Compound, Space group, System, Theory, Remark, Result
orthorhombic CaZrO3, Pnma, "Si substituting for O (3-fold site), 1 in 24", DFT (PBEsol), -, net spin magnetization integrated over the cell 2 μ_B
MgZr6Al, "P4/mmm, tetragonal", "In(Mg) defect, 1 in every 4 substituted", BEEF-vdW, -, energy of substitution -1.02 eV
Ba2Au4Zn3Ga, P-4m2, "neutral Zn vacancy (4-fold site), 30-atom cell, from the pure elements", DFT (PBEsol), -, defect formation energy 0.74 eV
KNaLiRhH6, F-43m, -, DFT (PBEsol), -, calculated bandgap energy 2.62 eV
Sr2NiSi3, "Pmm2, orthorhombic", "Si(Ni)^× defect, supercell size: 24 atoms", SCAN, -, N(E) within ~0.4 eV of EF 0.398 states/eV per atom
TaNb2MoW2, C2/m, -, MS-B86bl, doubtful: it includes the strain energy of another functional's geometry, formation energy per atom -0.07 eV atom⁻¹
MgSnGe2O6, "R3, rhombohedral", -, vdW-DF2, -, lowest zone-center optical phonon frequency (negative if imaginary) 78.33 cm⁻¹
LiN3, C2/m, -, r2SCAN meta-GGA, -, mean atomic volume 10.5 Å3/atom
RbLiAg2Br4, "I222, orthorhombic", -, r2SCAN meta-GGA, -, calculated largest spacing between adjacent energy levels near the Fermi level 2.014 eV; calculated energy of the lowest unoccupied state relative to the highest occupied state 2.014 eV
HgTlCl, P4/nmm, "(100) surface, 4.4 Å film", TASK, -, E_vac − E_CBM 1.74 eV
Pt4Zn2CdAl, "Amm2, orthorhombic", -, HSE06 hybrid DFT, -, enthalpy of mixing ΔH_mix from the I4/mmm end members Pt4Zn3Al and Pt4Cd3Al 38.25 meV per atom
TiAu2Zn2, "Cmcm, orthorhombic", "V(Zn)^× defect (14-fold site), 30-atom supercell, referenced to the pure elements", DFT (PBEsol), -, defect formation energy 0.69 eV
Li2TiN2, "P-3m1, trigonal", "(11-20) slab, film 4.6 angstroms in thickness", rev-vdW-DF2, -, ionisation energy 4.00 eV
Zr2BN, Cmcm, "(001) surface, 8.0 Å film", PET-OMat-S (machine-learned potential), -, γ_surf 2.35 J/m^2
Y4SiPTe2, P2/m, -, MVS, -, N(E) within ~0.4 eV of EF 0.264 states/eV per atom
Ca6Sn2O, "P-3m1, trigonal", "(10-10) slab, film 11.9 angstroms in thickness", HSE06 hybrid DFT, -, calculated lowest direct band-gap energy E_dir 0.607 eV